First-principles data

unsaturated Ga bond with As_2O back-bonds near the interface of Al₂O₃ on cation-terminated In₀.₅Ga₀.₅As(001), 0.5 Å into the In0.5Ga0.5As from interface 1, the upper cation-terminated (001) face of In0.5Ga0.5As against Al2O3, total charge 0, reaction: among the atoms of Ga• + NH3, a step that breaks N-H and forms Ga-H and Al-O | LC-ωPBE (remark: one path at one site in one model; an end point may not be fully relaxed; not checked against measurements) | energy of the initial state relative to the neutral dangling bond alone and NH3 in the gas -0.38 eV